{"formula": "cubic Bi1 Rh1 Sc1", "sg": "F4̄3m, no. 216", "xc": "r2SCAN", "density [g/cm³]": 9.00, "energy above competing phases [meV/atom]": -54, "cohesive energy [eV/atom]": 4.71, "states at Fermi level [per eV per atom]": 0.86}
{"formula": "hexagonal Co1 O1", "sg": "P6₃/mmc, no. 194", "case": "u: 7.2, double counting: following, kelvin: 600", "xc": "PBEsol+DMFT at 600 K with U = 7.2 eV, paramagnetic", "paramagnet's gap by DMFT [eV]": 3.5, "paramagnet's largest lasting local moment along one axis by DMFT [μB]": 2.9, "largest instantaneous local moment along one axis by DMFT [μB]": 2.89}
{"formula": "monoclinic Cs1 O2 Sc1", "sg": "C2/c, no. 15", "xc": "r2SCAN", "density [g/cm³]": 2.87, "energy above competing phases [meV/atom]": 144, "cohesive energy [eV/atom]": 5.34}
{"formula": "monoclinic Ge1 O4 Si1", "sg": "Pc, no. 7", "xc": "r²SCAN+U", "energy of formation [eV/atom]": -2.47}
{"formula": "trigonal Cl7 Cr3 Se1", "sg": "P3m1, no. 156", "case": "u: 7.0, double counting: following, kelvin: 600", "xc": "PBEsol+DMFT at 600 K with U = 7 eV and no U on the anions, paramagnetic", "paramagnet's gap by DMFT [eV]": 1.4, "paramagnet's largest lasting local moment along one axis by DMFT [μB]": 3.1, "largest instantaneous local moment along one axis by DMFT [μB]": 3.30}
{"formula": "hexagonal Al1 Ga1 Gd1", "sg": "P6̄m2, no. 187", "case": "compare: mixture", "xc": "LDA", "calculated band gap in LDA [eV]": 0.00}
{"formula": "monoclinic Mn7 O12", "sg": "C2/m, no. 12", "xc": "r²SCAN+U", "largest atomic moment [μB]": 4.00, "magnetisation [T]": 0.00, "lead of parallel spins over the best other order [meV per magnetic atom]": -15}
{"formula": "monoclinic Te4 Ti3", "sg": "C2/m, no. 12", "xc": "PBE", "volume [Å³/atom]": 24.2}
{"formula": "orthorhombic Cs4 Gd1 Rb1 Se4", "sg": "Pmmn, no. 59", "xc": "PBE", "density [g/cm³]": 3.61, "energy above competing phases [meV/atom]": 35, "cohesive energy [eV/atom]": 3.09}
{"formula": "orthorhombic Cl3 Ge1 K1", "sg": "P2₁2₁2₁, no. 19", "xc": "r2SCAN", "electronic permittivity by r2SCAN": 3.11}
{"formula": "La2Mn2GeO7", "sg": "P-421m", "xc": "r2SCAN", "net moment [μB/atom]": 0.00}
{"formula": "tetragonal B1 Ir1 Ru5 Ta2", "sg": "P4/nmm, no. 129", "xc": "r2SCAN", "volume [Å³/atom]": 13.7}
{"formula": "KAu", "sg": "Fm-3m", "xc": "an optimally tuned hybrid (PBE-based, with a spin-orbit correction)", "calculated excess of the least direct gap over the band gap, by the optimally tuned hybrid [eV]": 0.14}
{"formula": "hexagonal Cr1 Cs2 F8 Fe1", "sg": "P6̄2m, no. 189", "xc": "r²SCAN+rVV10", "remark": "the magnetic order is undecided", "net moment [μB/atom]": 0.06}
{"formula": "triclinic Hg1 K1", "sg": "P1̄, no. 2", "xc": "r2SCAN", "net moment [μB/atom]": 0.00}
{"formula": "tetragonal Mg3 Ni1 O4", "sg": "P4/mmm, no. 123", "xc": "r²SCAN+U+rVV10", "net moment [μB/atom]": 0.00}
{"formula": "K3AgCoO4", "sg": "C2", "xc": "r2SCAN", "volume [Å³/atom]": 21.6}
{"formula": "tetragonal Cu1 Mn1 S4 W1", "sg": "P4̄2c, no. 112", "xc": "PBE, unrelaxed", "mean altermagnetic splitting in PBE [eV]": 0.127, "largest altermagnetic splitting in PBE [eV]": 0.48, "largest site moment in PBE [μB]": 3.44}
{"formula": "rhombohedral Al1 As3 Ge2", "sg": "R3m, no. 160", "xc": "HSE06", "calculated band gap [eV]": 0.00}
{"formula": "tetragonal Cl4 Li1 Ti1", "sg": "I4̄m2, no. 119", "xc": "r²SCAN+rVV10", "density [g/cm³]": 2.53, "energy above competing phases [meV/atom]": 69, "cohesive energy [eV/atom]": 3.93}
{"formula": "orthorhombic B1 F6 H1 Mg1", "sg": "Cmme, no. 67", "xc": "r²SCAN+rVV10", "energy of formation [eV/atom]": -2.95}
{"formula": "monoclinic I1 S4 Sb3", "sg": "P2₁/m, no. 11", "xc": "r²SCAN+rVV10", "energy of formation [eV/atom]": -0.33}
{"formula": "monoclinic Rb1 Sb2", "sg": "C2/m, no. 12", "xc": "HSE06", "calculated band gap [eV]": 0.76}
{"formula": "hexagonal Au1 Ba2 N1", "sg": "P6₃/mmc, no. 194", "xc": "HSE06", "calculated band gap [eV]": 1.09}
{"formula": "Rb2GaB5O10·4H2O", "sg": "C2221", "xc": "DD-r²SCANH with spin-orbit coupling", "calculated band gap [eV]": 9.68}
{"formula": "Sr2CaBr6", "sg": "Pbcn", "xc": "r²SCAN+rVV10", "energy of formation [eV/atom]": -2.35}
{"formula": "NbCoPd2", "sg": "I4/mmm", "xc": "r2SCAN", "density [g/cm³]": 10.40, "energy above competing phases [meV/atom]": 95, "cohesive energy [eV/atom]": 5.07, "states at Fermi level [per eV per atom]": 0.45}
{"formula": "Rb3Mg2Cl2F9", "sg": "I4/mmm", "xc": "r²SCAN+rVV10", "bulk modulus [GPa]": 43}
{"formula": "Os3C4O4Br8", "sg": "P-1", "xc": "r²SCAN+rVV10", "density [g/cm³]": 5.19, "energy above competing phases [meV/atom]": -21, "cohesive energy [eV/atom]": 4.78}
{"formula": "tetragonal Be1 Ti2", "sg": "P4/mmm, no. 123", "xc": "r²SCAN+rVV10", "remark": "the magnetic order is undecided", "largest atomic moment [μB]": 0.62, "magnetisation [T]": 0.00, "size of the spin polarisation at Fermi level [%]": 0.0, "lead of parallel spins over the best other order [meV per magnetic atom]": -0.6}
{"formula": "D03 YMg3", "sg": "Fm-3m", "xc": "r2SCAN", "density [g/cm³]": 2.75, "energy above competing phases [meV/atom]": -12, "cohesive energy [eV/atom]": 2.41, "states at Fermi level [per eV per atom]": 0.45}
{"formula": "tetragonal Bi2 K1 Zn1", "sg": "I4/mmm, no. 139", "xc": "r²SCAN+rVV10", "energy of formation [eV/atom]": -0.22}